Calculated properties

Calculations on Sr₂Pt₅Ag₅ [#47] with DFT (r2SCAN) yield a Sr 4d PDOS at EF (states/eV/Sr atom) of 0.12, a Pt 5d PDOS at EF (states/eV/Pt atom) of 0.41 and an Ag 4d PDOS at EF (states/eV/Ag atom) of 0.042.

Calculations on RaZnH4 [Pnma] with DFT (r2SCAN) yield an E_form of -0.41 eV/atom.

Calculations on 193Ir Mössbauer spectroscopy of Y₃ZrIr₈ [#160] with DFT (r2SCAN) yield a ⟨δ⟩ relative to Ir metal of 1.03 mm/s.

With DFT (r2SCAN), we obtain for CrCu₇ [#225] a ħω_p (intraband, unscreened) of 5.55 eV, a lowest plasmon energy of 10.69 eV, a quasi-static Q_LSPR (−ε1/ε2) at 633 nm of 0.78, a solar energy absorption of an opaque layer of 30 %, a luminous transmittance of a 10 nm thick film of 27 % and an average interband ε₂ between 800 and 2500 nm of 46.

Calculations on Ti4Ni3Pd [R-3m] with DFT (r2SCAN) yield a reflectivity at 450 nm of 50 %, a reflectivity at 550 nm of 42 %, a reflectivity at 633 nm of 40 % and a reflectivity at 650 nm of 42 %.

With r2SCAN+rVV10, we obtain for LaMg₅Sb₄ [#164] an interband imaginary permittivity ε″ at 0.5 eV of 5.1, an interband imaginary permittivity ε″ at 0.75 eV of 4.9, an interband imaginary permittivity ε″ at 1 eV of 2.2, an interband imaginary permittivity ε″ at 1.25 eV of 3.0, an interband imaginary permittivity ε″ at 1.5 eV of 1.6 and an interband imaginary permittivity ε″ at 2 eV of 3.5.

With DFT (r2SCAN), we obtain for Y2Pt3P [Fmmm] a volume-normalized absorption cross section of a small nanosphere in water (400–700 nm) of 18 μm²/μm³ and a volume-normalized absorption cross section of a small nanosphere in water (700–1350 nm) of 4.3 μm²/μm³.

Calculations on Ti₃Te₅ [#2] with r2SCAN+rVV10 yield a Bader volume averaged over Ti sites of 11.3 Å³ and a Bader volume averaged over Te sites of 34.7 Å³.

Calculations on Ag2Si2O5 [Pbcn] with r2SCAN with spin–orbit coupling yield a valence-band spin splitting of 0.00 meV, a valence-band linear Rashba/Dresselhaus spin-splitting coefficient of 0.00 eV Å, a conduction-band spin splitting of 0.00 meV and a conduction-band spin-splitting coefficient α of 0.00 eV Å.

With DFT (r2SCAN), we obtain for K₂ZrNb₆Cl₁₈ [#148] a magnetization M of 0.07 μ_B/atom.

With DFT (r2SCAN), we obtain for Dy₂Fe₂Si₂C [#12] a C 2p-band center vs. EF (occupied states) of -3.76 eV.

Calculations on Ga8Ge [Fmmm] with DFT (r2SCAN) yield a worst-axis ρ0λ of 8.48 ×10⁻¹⁶ Ω m².

Calculations on MnNpO₄ [#65] with r2SCAN+U yield a Mn 3d PDOS at EF (states/eV/Mn atom) of 0.31, a Np 6d PDOS at EF (states/eV/Np atom) of 0.017, a Np 5f PDOS at EF (states/eV/Np atom) of 0.35 and an O 2p PDOS at EF (states/eV/O atom) of 0.053.

Calculations on TbRuGe [Pnma] with DFT (r2SCAN) yield an average Bader charge of Tb of 1.48 e, an average Bader charge of Ru of -0.97 e and an average Bader charge of Ge of -0.52 e.

Calculations on Nb2RuAu [P4/mmm] with DFT (r2SCAN) yield an absolute value of the nuclear quadrupole coupling constant of ruthenium of 84.0 MHz and a highest Ru NQR frequency of 25.2 MHz.

With r2SCAN+rVV10, we obtain for CuAuTe₂ [#12] an E_form of -0.03 eV/atom.